Simulation summary

* Ba2Zr7O16 in R-3: r²SCAN mean net atomic charge of Ba from Bader analysis 1.57 e, mean net atomic charge of Zr from Bader analysis 2.68 e, mean net atomic charge of O from Bader analysis -1.37 e
* Pt2Cu2ZnGa2 in C2/m: r²SCAN mean net atomic charge of Pt from Bader analysis -0.91 e, mean net atomic charge of Cu from Bader analysis 0.09 e, mean net atomic charge of Zn from Bader analysis 0.57 e, mean net atomic charge of Ga from Bader analysis 0.54 e
* HfTi2Fe4As4 in Pm: r²SCAN mean net atomic charge of Hf from Bader analysis 1.57 e, mean net atomic charge of Ti from Bader analysis 1.36 e, mean net atomic charge of Fe from Bader analysis 0.15 e, mean net atomic charge of As from Bader analysis -1.22 e
* Mg7PtGe2 in P3m1: r²SCAN mean net atomic charge of Mg from Bader analysis 1.51 e, mean net atomic charge of Pt from Bader analysis -4.54 e, mean net atomic charge of Ge from Bader analysis -3.02 e
* Gd2Be2GeO7 in P-421m: r²SCAN mean net atomic charge of Gd from Bader analysis 2.21 e, mean net atomic charge of Be from Bader analysis 1.75 e, mean net atomic charge of Ge from Bader analysis 2.48 e, mean net atomic charge of O from Bader analysis -1.49 e
* CuMg2V2O8 in P21/c: r²SCAN mean net atomic charge of Cu from Bader analysis 1.27 e, mean net atomic charge of Mg from Bader analysis 1.77 e, mean net atomic charge of V from Bader analysis 2.27 e, mean net atomic charge of O from Bader analysis -1.17 e
* C14H16NiO2P2Se4 in P-1: r²SCAN+rVV10 mean net atomic charge of Ni from Bader analysis 0.42 e, mean net atomic charge of H from Bader analysis 0.07 e, mean net atomic charge of C from Bader analysis -0.07 e, mean net atomic charge of P from Bader analysis 1.86 e, mean net atomic charge of O from Bader analysis -1.36 e, mean net atomic charge of Se from Bader analysis -0.39 e
* Np2H4S in R-3m: r²SCAN mean net atomic charge of Np from Bader analysis 1.82 e, mean net atomic charge of H from Bader analysis -0.60 e, mean net atomic charge of S from Bader analysis -1.27 e